Hf2FeIr in P4/mmm, neutral Fe-on-Ir antisite, 32-atom cell, from the pure elements
functional: DFT (LDA)
remark: doubtful: it includes the strain energy of another functional's geometry
defect formation energy: 1.30 eV

TaSc₂C₂ in C2/c, no. 15
functional: rev-vdW-DF2
calculated band gap: 0.00 eV